Q: What does r2SCAN+rVV10 give for LiAlCl4 (I-4)?
A: The mass density is 1.95 g/cm3 and the formation energy ΔE_cp relative to the most competing phases is 5 meV per atom.